{"formula": "Sn segregated at the Σ5 (210)[001] symmetric tilt grain boundary in bcc W", "case": "1 solute atom per 0.90 nm²", "xc": "DFT (r2SCAN)", "remark": "not checked against measurements", "E(solute at its most stable site on either fracture surface) − E(solute on a substitutional site in bulk W) [eV]": -4.16}
{"formula": "gas-phase protonolysis Nb(N(CH3)2)5 + HCOOH → Nb(N(CH3)2)4(HCOO) + HN(CH3)2", "xc": "PBE0-D3(BJ)//ωB97X-D3(BJ)", "remark": "the same calculation in ωB97M-V missed its lab check on transition metals' reaction enthalpies", "ΔH_rxn at 298 K [kJ/mol]": -89.5}
{"formula": "saddle-point configuration for an inward F hop at the Cu(100) surface", "case": "F coverage 1.7 nm⁻², path between the lowest-energy surface site and the lowest-energy site at 2.15–4.3 Å depth", "xc": "rev-vdW-DF2", "remark": "the saddle leads to a state with a displaced host atom", "maximal displacement magnitude among host atoms [Å]": 1.06, "host-lattice strain energy [eV]": 1.88}
{"formula": "Ga3AlP4", "sg": "P-43m", "case": "Nb on Ga's site, an ordered alloy", "xc": "DD-RSH-CAM", "remark": "a charge may not be stable", "most positive thermodynamically stable charge state [e]": 2, "q_min (lowest stable charge state) [e]": -1}
{"formula": "gaseous ScH(iPr)2", "case": "name: hydridodiisopropylscandium", "xc": "PBE0-D3(BJ)//ωB97X-D3(BJ)", "remark": "not checked against measurements", "vertical ionization energy [eV]": 7.37, "adiabatic ionisation energy [eV]": 6.87, "adiabatic electron affinity (anion optimises to a rearranged structure) [eV]": 0.46, "anion vertical detachment energy (after anion rearrangement) [eV]": 0.84}
{"formula": "polar orthorhombic (Pca21) HfO2 with La on 6.25% of the cation sites and compensating vacancies on 1.56% of the O sites", "case": "(111) film at +2% biaxial strain, one quasi-random Hf30La2O63 cell, uniform polarization reversal through the tetragonal structure", "xc": "DFT (LDA)", "remark": "not checked against measurements; the tetragonal structure is distorted", "ferroelectric switching energy barrier [meV per formula unit]": 59.0, "energy difference between the reversed and initial states at fixed dopant positions [meV per formula unit]": 35.1, "Psp (half the switching charge along c) [μC cm⁻²]": 45.6}
{"formula": "amorphous InZnO_x (In/Zn = 5/1)", "case": "O atom (bonded to 4 In; 3.17 Å from the defect) at an O vacancy with one H 2.3 Å away (charge -1; as H on metal; the missing O was bonded to 1 In and 2 Zn; the metals nearest to the vacant site are Zn at 1.5 Å, Zn at 1.6 Å, In at 1.8 Å, In at 3.0 Å and In at 3.7 Å)", "xc": "DFT (r2SCAN)", "remark": "not checked against measurements; a learned potential made the glass; it may ionize in a larger cell; metals trap two of the electrons, and in HSE06 such forms are almost never as stable as charge +1; without the cell's charged background, about 0.2 eV higher per unit of positive charge; with the core hole its sign may differ", "O 1s BE shift (initial state only) vs. mean O BE of the defect-free film [eV]": 0.06, "initial-state O 1s core-level shift (CLS) from the same atom's binding energy in the pristine structure [eV]": -0.23}
{"formula": "m-zirconia", "case": "Ga(Zr)–V(O) center, charge 0, spin 1/2, on the O site with 3 Zr at a mean 2.09 Å, about C1 symmetry, nucleus: Ga with 5 O at 1.91 to 2.10 Å, part of the defect, 4.29 Å from the atom with the most spin", "xc": "DD-PBE0 on HSE06 geometries", "remark": "this charge is never the stable one; the isotropic part lacks core polarization", "Fermi contact term for ⁶⁹Ga [MHz]": 432, "⁶⁹Ga anisotropic hyperfine parameter b (A∥ = a + 2b) [MHz]": 11.2}
{"formula": "amorphous InGaZnO4 with 6.9 OH per nm²", "case": "band of the bend of OH bonded to Ga and In (the higher in wavenumber of 2 such; one mode per cell) at the reacting site after the step O-Si(SiCl3)Cl2* + H2O → O-Si(SiCl3)Cl(OH)* + HCl (earlier: Si2Cl6 binds at O-H and loses Cl as HCl; SiCl3 = trichlorosilyl), 1.2 nm² cell", "xc": "rev-vdW-DF2", "remark": "not checked against measurements; one small patch, and a learned potential made the glass; the product may have lower forms", "surface-normal component of the infrared intensity per cell [km/mol]": 2.3}
{"formula": "fluorinated m-HfO2(-111) slab with 18.3 F atoms per nm² of surface", "case": "Hf atom (bonded to 3 N and 5 C, and to F of the surface) of intact adsorbed HfCp(NMe2)3, surface coverage 0.76 nm⁻²", "xc": "r2SCAN ΔSCF on r2SCAN+rVV10 geometries", "remark": "its lab check passed, but had no case like this; the surface is metastable, as it has a lower form; a bond of the surface opens; less sure for a transition metal in a compound", "hafnium 4f7/2 core-electron binding energy shift (ΔCEBE) from the same level in the substrate [eV]": -1.26, "ΔBE_initial(Hf 4f7/2) vs. substrate peak [eV]": -1.22, "relaxation contribution to the Hf 4f7/2 chemical shift with respect to the substrate peak [eV]": -0.04}
{"formula": "the reaction Pt(MeCp)(CH3)3(g) + 9 HCOOH(g) → Pt(s) + 18 CO(g) + 17 H2(g)", "xc": "ωB97M-V with measured sublimation enthalpies", "remark": "this method missed its lab check", "ΔrH(298 K) [eV]": 13.35}
{"formula": "rutile titanium dioxide", "case": "Fe(Ti) defect, spin state with total moment 4 μB for defect charge 0 and 5 μB for defect charge -1", "xc": "HISS", "remark": "a lower electronic state was found; depends on the cell's size; the host also self-traps holes; such values missed their lab check", "vertical photoionisation energy for hole release from charge state 0 [eV]": 2.15}
{"formula": "hexagonal La2O3", "sg": "P-3m1", "case": "Sn on La's site, net spin 0 μB at charge +1 and 1 μB at charge 0, in a metastable form at charge 0", "xc": "DD-r2SCAN", "remark": "one charge is never the lowest (negative U); the carrier changes its orbital on the way; one vibration describes it poorly; from an extrapolated curve; such barriers missed their lab check, and real ones can be far lower", "height of the crossing point above the initial-state minimum in the configuration coordinate diagram, electron capture at q = +1 [eV]": 0.01, "non-radiative electron-capture barrier by Marcus theory, starting from charge state +1 [eV]": 0.01}
{"formula": "GaN (gallium nitride)", "case": "In(Ga)–V(N) center, q = +2, S = 1/2, approximate Cs symmetry", "xc": "r2SCAN on HSE06 geometries", "total gallium spin population [electrons]": 0.34, "total indium spin population [electrons]": 0.23, "total nitrogen spin population [electrons]": 0.42}
{"formula": "beta-gallium oxide", "sg": "C2/m", "case": "Fe(Ga)–Zn(Ga) center, charge +1, spin 3/2, on the Ga site with 4 O at a mean 1.84 Å and the Ga site with 6 O at a mean 2.00 Å, about C1 symmetry, nucleus: Ga with 6 O at 1.91 to 2.11 Å, 3.09 Å from the atom with the most spin", "xc": "hybrid DFT (HSE06)", "remark": "the ground state is unsure; the isotropic part lacks core polarization", "Fermi contact term for ⁶⁹Ga [MHz]": 8.49, "⁶⁹Ga anisotropic hyperfine parameter b (A∥ = a + 2b) [MHz]": 1.08}
{"formula": "AlN (aluminum nitride)", "case": "Si(Al)–Zr(Al) center, charge 0, spin 1, about C1 symmetry, nucleus: Si with 4 N at 1.71 to 1.79 Å, part of the defect, 3.2 Å from the atom with the most spin", "xc": "r2SCAN on HSE06 geometries", "remark": "the isotropic part lacks core polarization", "²⁹Si isotropic hf coupling (Axx + Ayy + Azz)/3 [MHz]": -26.5, "anisotropic part b of the silicon-29 hyperfine interaction (where A∥ = a + 2b) [MHz]": 0.88}